Formula; Case; Theory; Remark; Magnitude of the vacuum potential step across the slab [eV]
freestanding Hf0.5Zr0.5O2 membrane with (101) faces and 8 cation layers, derived from the centrosymmetric Pbcn polymorph; indexed on a 4.9 × 5.7 × 5.2 Å cell, Hf and Zr in alternate planes, bare; LDA on r2SCAN+rVV10 geometries; "not checked against measurements; it may have no barrier to the lower form; only metastable"; 0.05
unsupported (100)-oriented slab of 6 cation layers from the P42/mnm body-centred tetragonal polymorph of ZnO; indexed on a 5.5 × 5.5 × 3.3 Å cell, 2×1 cell, with 2 H2O taken up on each face per 36 Å² cell; LDA on r2SCAN+rVV10 geometries; "not checked against measurements; sensitive to the arrangement of H"; 0.00